Calculations on the ZrSSe/PtSe2 heterobilayer (ZrSSe on top, ordered Se-Zr-S from the bottom) at the midpoint between the AbC AbC and AbC BcA stackings (stacking order: bottom → top, anions: uppercase, in-plane lattices: strained to match) with optB86b-vdW (remark: not checked against measurements; sensitive to the choice of valence shells) yield a ΔE relative to AbC AbC stacking of 37.75 meV per unit cell and an interlayer gap Δz between the interfacial atomic planes of 3.108 Å.

With DFT (LDA), we obtain for perovskite SrZrO3 with 2 Ga substituting for Zr and 1 O vacancy per 8 formula units (minimum-energy configuration among those tried, full stress relaxation, space group 38, pseudocubic axes a ≤ b ≤ c) (remark: not checked against measurements; the cell is polar, so this may be a frozen ferroelectric's response; its symmetry isn't settled; includes local shifts around the defects) a P_ionic from formal oxidation states of 1.1 μC/cm².

With harmonic transition-state theory on rev-vdW-DF2, we obtain for the reaction Ni(iPr-dad)2* → Ni(CH3CH(CH3)NCHCHNC(CH3)CH3)(iPr-dad)* + H* on Ni/Si-terminated NiSi(111) precovered with 3.9 Cl per nm² (1.54 nm² cell, iPr-dad: 1,4-diisopropyl-1,4-diazabutadiene) (remark: this method missed its lab check on clean surfaces' barriers; the layer rearranges into a higher form than its reference, and a lower one may exist; the search may have missed a lower arrangement of the layer; any barrier to entering the layer is left out; may be too fast, as any rise to the separated fragments isn't counted) a log10 of the reactive sticking probability at 300 °C, assuming no blocking by the layer of -0.3.

Calculations on a single Mn adatom on bare MgO(100) with r2SCAN+rVV10 yield a nearest O neighbor distance in the transition-state geometry of the most favorable hop of 2.45 Å, a height above the topmost atom of the clean surface at the saddle point of the lowest-barrier hop of 2.09 Å, a Bader charge in the transition state (TS) of the easiest hop of 0.01 e and an absolute value of the Hirshfeld-projected spin moment on the adatom, easiest-hop TS of 4.90 μB.

Calculations on gaseous Ru(SiClF2)Cl3 with PW6B95-D3(BJ)//ωB97X-D3(BJ) yield an E(triplet) − E(singlet) of 4.0 kJ mol⁻¹.

Calculations on an intermediate of the gas-phase ligand exchange WOCl4 + Ga(CH3)3 → WO(CH3)Cl3 + Ga(CH3)2Cl (singlet, with both the old and the new bonds) with r2SCAN-D4//ωB97X-D3(BJ) (remark: not checked against measurements) yield a H − H(separated reactants) at 298 K of -14.0 kJ mol⁻¹.

Calculations on Ge–Si oxidation by H2O2(aq) in SiGe modeled as the GeH2(SiH3)-SiH3 cluster (microsolvated by 6 additional H2O, c(etchant) = 1 mol/L, oxidation in multiple steps) with ωB97M-V/C-PCM//B3LYP-D4 (remark: this method missed its lab check; a lower path may exist; ωB97M-V's barriers for Ge and SiGe are far above those from measured etch rates) yield a Gibbs free energy barrier at 25 °C (largest rise from the reactants or any preceding minimum) of 137.8 kJ mol⁻¹ and a log10 of the Eyring rate constant per bond (s⁻¹) at 25 °C and 1 M etchant of -11.3.

Calculations on the metal with the most spin at an O vacancy holding one H (charge 0; with one electron trapped on metals) in a-InGaZnO (In:Ga:Zn = 1:1:2) with HSE06 on r2SCAN geometries (remark: not checked against measurements; a learned potential made the glass; this method's Ga and In couplings were 30 to 70% too small in two measured radicals; the isotropic part lacks core polarization; such forms are almost never the stable ones; most sites may ionize in a larger cell) yield a ¹¹⁵In isotropic hfc, average over 12 sites occupied by In of 4431 MHz, an isotropic hyperfine coupling constant (hfcc) of indium-115, minimum for the 12 sites in which that atom is indium of 2199 MHz, a maximum isotropic ¹¹⁵In hyperfine coupling constant among 12 sites where that atom is In of 6465 MHz and a spread (1σ) of the ¹¹⁵In Fermi contact coupling constant over 12 sites where that is In of 1482 MHz.

With rev-vdW-DF2, we obtain for the reaction Ru(CH3C(CH2)CC(CH2)CH3)(dmpd)* → Ru(dmpd)* + CH3C(CH2)CC(CH2)CH3* on Ru(10-11) (dmpd: 2,4-dimethylpentadienyl) (remark: this method missed its lab check; close to its periodic image, so may depend on the cell's size) an intrinsic activation energy of the surface step, from the adsorbed reactant of 0.58 eV.

Calculations on an O vacancy with one H inside, in amorphous InTiO (cation ratio In:Ti = 5:1) (3-site average, local environment 2 In + 1 Ti) with hybrid DFT (HSE06) (remark: a learned potential made the glass; not checked against measurements; in r2SCAN it would probably ionise first at some sites) yield a lowest activation energy for one-step transfer of H from metal to oxygen forming OH, charge +1 of 0.87 eV.

Calculations on an O atom (bonded to 1 In, 2 Ga and 1 Zn; to 1 In and 2 Ga without the defect; 3.34 Å from the defect) at an O vacancy (charge +2; the missing O was bonded to 1 In, 1 Ga and 1 Zn; nearest metals Ga at 2.1 Å, Zn at 2.1 Å, In at 2.2 Å, Ga at 3.1 Å and Ga at 3.3 Å) in a-InGaZnO (In:Ga:Zn = 3:2:1) with HSE06 on r2SCAN geometries (remark: such values missed their lab check; a learned potential made the glass) yield a ¹⁷O QCC (C_Q) of 2.37 MHz.

Calculations on As_Ga at the Ga core of the 30° Shockley partial dislocation in GaP [F-43m] (Burgers vector 1/6⟨112⟩, line along ⟨110⟩, glide plane (111), core structure: glide set, with its core atoms paired along the line, one defect per 15.4 Å of line) with DFT (r2SCAN) (remark: this method missed its lab check in Si; includes the potential of a charged line, which depends on the cell) yield a defect–dislocation interaction energy at E_F = E_g/2 above the VBM, attraction counted as positive, charge +2 at the core and +1 in bulk of 1.43 eV, a defect–dislocation interaction energy at defect charge q = +2, with attraction counted as positive of 1.92 eV and a defect–dislocation interaction energy at defect charge q = +1, with attraction counted as positive of 1.46 eV.

Calculations on an O atom (bonded to 1 In and 2 Ga; 3.09 Å from the defect) at an O vacancy holding one H (charge -1; as H on metal; the missing O was bonded to 2 In and 1 Ga; nearest metals In at 1.6 Å, Ga at 1.8 Å, In at 2.5 Å, Ga at 3.1 Å and Ga at 3.3 Å) in amorphous In-Ga oxide (In:Ga = 1:2) with LAK on r2SCAN geometries (remark: such values missed their lab check; a learned potential made the glass; metals trap two of the electrons, and in HSE06 such forms are almost never as stable as charge +1) yield a ¹⁷O QCC (C_Q) of 4.11 MHz.

With DFT (r2SCAN), we obtain for Sn on Al's site at the threading mixed (a+c) dislocation in AlN [P63mc] (Burgers vector 1/3⟨11-23⟩, line along [0001], glide plane (1-100), lowest core structure found, one defect per 10.0 Å of line) (remark: this method missed its lab check in Si; may not be converged with the cell's size) a defect–dislocation binding energy at E_F = E_V + 0.9 eV, positive for attraction of 1.09 eV and a defect–dislocation binding energy at E_F = E_V + 3.58 eV, positive for attraction of 3.99 eV.

Calculations on a threefold-coordinated Ga with a dangling bond, bonded to two As and one O, near the interface of Al2O3 on the Ga-terminated GaAs(001) surface (0.5 Å into the GaAs from interface 2, the lower cation-terminated (001) face of GaAs against Al2O3, total charge 0, reaction: Ga• + HF → Ga-F + H) with DFT (r2SCAN) (remark: one path at one site in one model; not checked against measurements) yield a reaction energy from isolated reactants to isolated products of 0.36 eV.

Calculations on V_Al near the SiO2/Al0.25Ga0.75N interface on the polar faces of Al0.25Ga0.75N (at 5.8 Å into Al0.25Ga0.75N off interface 1, the Al0.25Ga0.75N (0001) metal-polar face bordering SiO2, with bonds to 4 N) with DFT (r2SCAN) (remark: one site in one model; one charge is only metastable; the defect moves or rebonds away from this site; not converged with the cell's size; an unsure charge correction; the same calculation in HSE06 missed its lab check) yield a Fermi level position above the Al0.25Ga0.75N VBM where the stable charge state changes between +4 and +3 of -0.18 eV.

With DFT (r2SCAN), we obtain for Li on the Ga site paired with Si on the Ga site in monoclinic Ga2O3 (charge 0, at a 4-fold site of Ga, C1 symmetry, local vibrational mode: the highest of 3, mainly a stretch of O-Si) (remark: its lab check passed, but had no case like this) a ²⁸Si→³⁰Si isotope shift of the harmonic frequency for the defect's Si atom of -12.3 cm⁻¹ and a harmonic wavenumber shift Δν for ¹⁸O-for-¹⁶O substitution at one oxygen atom 1.60 Å from the defect's silicon of -31.9 cm⁻¹.

With r2SCAN+rVV10//rev-vdW-DF2, we obtain for CH2CHCHCH(a) → CH2CHCCH(a) + H(a) on the Ir(100) facet (remark: the same calculation in rev-vdW-DF2 missed its lab check) an intrinsic activation energy of the surface step, from the adsorbed reactant of 0.33 eV.

Calculations on a Ga atom (bonded to 5 O; to 4 O without the defect; 2.57 Å from the defect) at an O vacancy holding two H (charge +2; as one H on metal and a hydroxyl; the missing O was bonded to 2 Ga and 1 Zn; nearest metals Zn at 1.7 Å, Ga at 1.8 Å, Ga at 3.1 Å, Ga at 3.3 Å and Ga at 3.3 Å) in amorphous Ga-Zn oxide (Ga:Zn = 2:1) with DFT (r2SCAN) (remark: such values missed their lab check; a learned potential made the glass; includes a lasting rearrangement of the glass; the sign means little, as η is near 1) yield a NQCC C_Q for Ga-71 of 25.7 MHz and an EFG asymmetry parameter η of 0.94.

Calculations on a Zn atom (bonded to 4 O; 3.05 Å from the defect) at an O vacancy (charge 0; the missing O was bonded to 2 In and 2 Zn; nearest metals In at 1.7 Å, Zn at 1.7 Å, In at 2.4 Å, Zn at 2.7 Å and Zn at 3.1 Å) in a-InGaZnO (In:Ga:Zn = 5:1:6) with DFT (r2SCAN) (remark: such values missed their lab check; a learned potential made the glass) yield a nuclear quadrupole coupling constant C_Q of ⁶⁷Zn of 12.5 MHz and an EFG asymmetry parameter η of 0.16.

With DD-RSH-CAM, we obtain for Ge on the Al site in Al3InP4 [P-43m] (chemically ordered alloy) (remark: a lower state may be missing; this method missed its lab check) a (1+/0) CTL above the VBM of 2.21 eV and a (1+/0) CTL below the CBM of 0.34 eV.

Calculations on an O atom (bonded to 3 Ga; 3.55 Å from the defect) at interstitial H (charge -1; as H on metal; nearest metals Ga at 1.7 Å, Ga at 1.8 Å, Ga at 2.8 Å, Ga at 3.0 Å and Ga at 3.6 Å) in amorphous GaZnO_x (Ga/Zn = 5/1) with LAK on r2SCAN geometries (remark: such values missed their lab check; a learned potential made the glass; usually not the lowest form at this charge; includes a lasting rearrangement of the glass) yield a ¹⁷O QCC (C_Q) of 3.44 MHz.

Calculations on an O atom (bonded to 2 In and 1 Zn at 1.96 to 2.15 Å) in amorphous In-Ga-Zn oxide (In:Ga:Zn = 2:3:1) (defect-free, quenched sample 3) with HSE06 on r2SCAN geometries (remark: such values missed their lab check; a learned potential made the glass; the sign means little, as η is near 1) yield a ¹⁷O QCC (C_Q) of 3.10 MHz.

Calculations on polar orthorhombic (Pca21) HfO2 with La on 6.25% of the cation sites and compensating vacancies on 1.56% of the O sites, with the dopants filling adjacent cation planes in turn, normal to the polar phase's b axis (Hf30La2O63 periodic cell, no epitaxial constraint, relaxed lattice) with r2SCAN+rVV10 yield a mass density ρ of 10.200 g/cm3 and an effective polar phonon wavenumber of 293 cm⁻¹.

With r2SCAN-D4/SMD//B3LYP-D4 with no outer waters, we obtain for the aqueous conversion of [Hf(C3H4O3)(H2O)6]²⁺ (dodecahedral, singlet, ligand bound by 1 alcohol O and 1 carboxyl O) to [Hf(C3H5O3)(OH)(H2O)4]²⁺ (pentagonal bipyramidal, singlet, ligand bound by 1 alcohol OH and 1 carboxyl O, protonated at coordinated alcohol O) (balanced by liquid water; ligand, in any protonation state: L-lactate) (remark: not checked against measurements) a standard Gibbs free energy change at 25 °C of -1.4 kJ mol⁻¹.

With r2SCAN on HSE06 geometries, we obtain for C on the Al site paired with Ga on the Al site in alpha-Al2O3 [R-3c] (charge +3, spin 1, about C1 symmetry, nucleus: O with 4 Al at 1.87 to 2.07 Å, 2.44 Å from the atom with the most spin) a Voronoi atomic spin population ρ of 0.184 electrons.

Calculations on the ligand transfer F* + Hacac → acac* + HF, which hands acac to a top Sc atom (originally bonded to 6 F) on hexacoordinate site on the (100) face of ScF3 (in-plane supercell area: 1.62 nm2) with r2SCAN+rVV10 yield a bond length of the newly formed O–Sc bond in the product state of 1.96 Å.

Calculations on nitrogen substituted on the oxygen site at the 180° domain wall on (010) in ferroelectric Pca2_1 HfO2 (with the tetragonal pattern reversed and the polar layers in register, which is locally Pbca, at -2% biaxial strain across the polar axis, charge -1, defect at (0.25, 0.75, 0.25) of the non-polar parent's cell, 3-fold O site, one defect per 52 Å² of wall, wall moving with oxygen crossing the cation plane) with LDA on r2SCAN+rVV10 geometries (remark: not checked against measurements) yield a barrier to domain-wall motion in the defect-free reference, same wall area of 0.775 eV.

With B3LYP-D4/C-PCM, we obtain for the second activated complex formed when an aqueous HF2⁻ ion cleaves the hafnium–oxygen bond of the HfO2 model compound Hf(OH)3-OHf(OH)3 (no further explicit waters, etchant at 1 mol/L, a path on which the metal first binds the new group; at this point: Hf-F forms) an unsigned wavenumber of the imaginary mode of 96 cm⁻¹.

With r2SCAN with HSE06 band edges, we obtain for an interstitial C atom in MgO2Zn [Pmc21] (chemically ordered alloy, growth conditions giving the lowest formation energy, Δμ(C) = 0 eV with respect to elemental C) (remark: a lower state may be missing; not checked against measurements) a defect formation energy of the +2 charge state for E_F at the valence band edge of -0.44 eV, a defect formation energy of the +1 charge state for E_F at the valence band edge of 1.90 eV, a defect formation energy of the 0 charge state for E_F at the valence band edge of 4.79 eV, a defect formation energy of the -1 charge state for E_F at the valence band edge of 8.99 eV and a defect formation energy at mid-gap of 3.43 eV.

With DD-r2SCAN, we obtain for an interstitial Ta atom in cubic AsGa (ground-state structure at each charge state q) a ΔV_rel (q = +2, E_F = E_V) of 17.2 Å³, a defect relaxation volume in charge state +2 at E_F = E_CBM of 53.7 Å³, a gradient of formation energy against tensile biaxial strain, (001) plane, charge +2, p-type limit (E_F at VBM) of -92 meV/% and a formation energy change per unit tensile strain under [110] uniaxial stress, q = +2, E_F at the valence band maximum of -45 meV/%.

With rev-vdW-DF2, we obtain for the reaction Cu(hfac)(cod)* → Cu(CF3C(O)CC(CF3)O)(cod)* + H* on Al-terminated θ-CuAl2(001) precovered with 13.7 H per nm² (1.83 nm² cell, cod: 1,5-cyclooctadiene, hfac: hexafluoroacetylacetonate) (remark: this method missed its lab check on clean surfaces' barriers; the surface itself rearranges; the layer rearranges into a higher form than its reference, and a lower one may exist; an adsorbed state may be short-lived; it may split as it lands; may include a further rebuilding of the surface) an intrinsic activation energy of the surface step, from the adsorbed reactant of 2.99 eV.